According to LAK, CoNiAu2Sn4 (P2/m) has a calculated band gap E$_g$ of 0.00 eV.

At the MACE-MPA-0+D3(BJ) (machine-learned potential) level, As$_2$Si$_3$O$_9$ (P6$_3$/m) (remark: without LO-TO splitting) shows a maximum zone-center phonon frequency (no LO-TO splitting) of 1052 1/cm.

At the PET-OMAD-S (machine-learned potential) level, BiInS3 (R3c) shows a volume of 24.4 Å³ per atom.

At the GGA-PBEsol level, Hf$_3$Co$_4$Ni$_2$Si$_6$ (C2/m) shows a crystal density of 8.970 g cm⁻³, a mean nearest-neighbour distance of 2.340 Å, a cell length a of 5.219 Å, a b of 15.67 Å, a length of lattice vector c of 5.450 Å and an interaxial angle β in the conventional cell of 118.6 deg.

At the GGA-PBE level, PdNi$_3$GeSi$_3$ (Pm) (-1.5% biaxial strain in the (100) plane) shows an electronic DOS in a window of about ±0.2 eV centered on the Fermi energy of 0.291 states/eV per atom and a ⟨σ$_∥$⟩ (tension positive) of -3.110 GPa.

According to SevenNet-l3i5 (machine-learned potential), LuS (lutetium monosulfide) (Fm$\bar{3}$m) (on the lattice of YS) has a K$_0$ of 68 GPa.

At the r²SCAN level, AuAg2Bi2 (Cmce) (+2.4% biaxial strain in the (100) plane) shows a volume of 23.9 Å³ per atom.

At the LDA level, CoTiCu$_2$ (Pmmm) shows a calculated band gap E$_g$ of 0.00 eV.

According to GGA-PBEsol, Ti$_3$VO$_8$ (Cmmm) (-1.2% biaxial strain in the (100) plane) has a net spin moment of 0.08 Bohr magnetons per atom.

At the PW91 level, W$_2$GeSiO$_8$ (Pmmm) (+6.75% shear strain between [001] and [100]) shows an electronic DOS in a window of about ±0.4 eV centered on the Fermi energy of 0.332 states/eV per atom.

According to EAM (force field), hcp silver (+3% biaxial strain in the (0001) plane, other dimensions held) has a wavenumber of the lowest-lying optical phonon at the Brillouin zone centre (negative if imaginary) of 75.26 1/cm.

According to GFN1-xTB (tight binding), InGa$_2$As$_3$ (P6$_3$mc) has a K$_0$ of 60 GPa.

According to PW91, WMoO6 (P21) (-2.25% uniaxial strain along [010]) (remark: doubtful) has a conduction-band effective mass of 0.57 m₀.

According to GGA-PBE, ZnFeO2 (P4/mmm) has a crystal density of 6.084 g cm⁻³, a mean nearest-neighbour distance of 2.027 Å, a cell length a of 3.814 Å, a length of lattice vector c of 2.875 Å and an average Zn-site bond length (8 nearest neighbors) of 2.388 Å.

According to LDA, PbSi3C2Ge2 (Cmm2) (at 5 GPa) has an electronic DOS in a window of about ±0.2 eV centered on the Fermi energy of 0.257 states/eV per atom.

At the MACE-MPA-0 (machine-learned potential) level, RuNi$_2$Ga (Fm$\bar{3}$m) shows a formation energy from the elements of -0.01 eV per atom.